Calculated properties

CaCo2Si2 [I4/mmm], -1.2% biaxial strain in the (001) plane / GGA-PBEsol / calculated bandgap: 0.00 eV
K2ZnGeO4 [I-4], in the unit cell of K2CdGeO4 / GGA-PBEsol / calculated bandgap: 2.62 eV
NaNbF6 [Fm-3m], in the unit cell of InNbF6 / GW (G0W0@HSE06) / calculated bandgap: 11.43 eV
Cu2Si [R-3m] / HISS / calculated bandgap: 0.00 eV